Simulation summary

Q: What does r²SCAN+D3(BJ) give for MoW3S12 in P4 (remark: doubtful: the cell and its end members may not have kept one structure)?
A: The energy of mixing from WS3 and MoS3 in the P4/ncc structure is -0.105 meV/atom.

Task: estimate the TM result for MoWS6 in P4cc (remark: doubtful: it includes the strain energy of another functional's geometry).
Answer: energy of mixing from WS3 and MoS3 in the P4/ncc structure -0.451 meV/atom